First-principles data

FeBe2O3 (Cm, no. 8); HSE06; calculated Eg (direct) 3.63 eV
TiFeSiO5 (Cc, no. 9); r2SCAN+U; total magnetic moment per atom 0.0 μ_B/atom
Nb2TiEuN4 (P-3m1, no. 164); r2SCAN; highest magnetic moment on any atom 6.50 μ_B; volume magnetization μ0M 0.90 T; unsigned degree of spin polarisation at EF 91 %; energy of the lowest non-ferromagnetic order relative to the ferromagnetic state 13 meV per magnetic atom
Re2NbSb (Fm-3m, no. 225); r2SCAN+rVV10; calculated electronic band gap 0.0 eV
Ni3RbO6 (P63/mcm, no. 193); r2SCAN+rVV10; cell volume per atom 13 A^3/atom
Sn3CuCo2Hf3 (P3m1, no. 156); r2SCAN; volumetric mass density 10.42 g/cm3; energy of cohesion 5.09 eV/atom; Fermi-level density of states 0.667 per eV per atom
GeSe2O6 (P21/c, no. 14); PBE; total magnetic moment per atom 0.0 μ_B/atom
Pd2KRbF6 (P4/mmm, no. 123); r2SCAN linear response, mean field; molecular-field Néel point from a linear-response calculation 1085 K
CsFeTiO4 (Pmma); r2SCAN+U; cell volume per atom 22 A^3/atom
InZr7Sc2 (P21/m, no. 11); r2SCAN; highest magnetic moment on any atom 0.38 μ_B; volume magnetization μ0M 0.06 T; unsigned degree of spin polarisation at EF 6 %; energy of the lowest non-ferromagnetic order relative to the ferromagnetic state 2 meV per magnetic atom
Li7PNF (P1, no. 1); a learned potential, on a structure that the potential relaxed and DFT didn't; equilibrium volume V0 from ML force field relaxation only (no DFT relaxation) 12.19 A^3/atom; ΔEf with both energy and relaxation from an ML potential instead of DFT -1.056 eV/atom; MLP-predicted formation energy with respect to competing phases for a structure relaxed by the MLP only, without DFT 92 meV atom⁻¹
Co4MnNb3B2 (P4/mbm, no. 127); r2SCAN; total magnetic moment per atom 0.4 μ_B/atom